La4BiSb [I4mm] by GGA-PBE => heat of formation -0.8 eV/atom
CaPbB4C4 [I422, tetragonal] by optB88-vdW => heat of formation -0.1 eV/atom
Co<sub>2</sub>SbAsS<sub>2</sub> [P2<sub>1</sub>] by PET-OMat-S (machine-learned potential) => heat of formation -0.4 eV/atom
Sr<sub>4</sub>BiSb [I4mm] by DFT-LDA => heat of formation -0.9 eV/atom
TiSnS<sub>4</sub> [P2/m] by PET-OMat-S (machine-learned potential) (remark: doubtful: it includes the strain energy of another functional's geometry) => heat of formation -0.7 eV/atom
MoSe2 [P21/m] by PBE+D3(BJ) => heat of formation -0.6 eV/atom; vs expt.: MoSe2 (P63/mmc): formation enthalpy = -234.4 kJ/mol (298 K, fluorine combustion calorimetry)
Y2AsPO8 [I-4m2] by DFT-LDA => heat of formation -3.0 eV/atom
ScIn2GaN4 [Cmmm] by GGA-PBE (remark: doubtful: the cell's symmetry or starting geometry may have kept it from a lower structure) => heat of formation -0.2 eV/atom
silver pertechnetate (AgTcO<sub>4</sub>) [I4<sub>1</sub>/a] by GGA-PBE => heat of formation -1.1 eV/atom
InGa<sub>5</sub>P<sub>3</sub>SbAs<sub>2</sub> [Pm] by PET-OMat-S (machine-learned potential) => heat of formation -0.3 eV/atom
Na<sub>8</sub>TiSiO<sub>8</sub> [P1] by LAK (remark: doubtful: it includes the strain energy of another functional's geometry) => heat of formation -2.4 eV/atom
MnFePdNi2Pt3 [Amm2] by PW91 (remark: doubtful: it includes the strain energy of another functional's geometry) => heat of formation -0.2 eV/atom
Ag2As2S3Te3 [Cm] by PET-OMat-S (machine-learned potential) => heat of formation 0.0 eV/atom
HfSnS<sub>2</sub>Se<sub>2</sub> [Pm], two-dimensional (2D) nanosheet, 1 monolayer by SevenNet-0+D3(BJ) (machine-learned potential) => heat of formation -0.9 eV/atom
Ge<sub>4</sub>HfSn<sub>2</sub>SiO<sub>16</sub> [P1] by r2SCAN meta-GGA => heat of formation -2.0 eV/atom
Li4Al3GaC4 [P-43m] by r2SCAN+D3(BJ) => heat of formation -0.2 eV/atom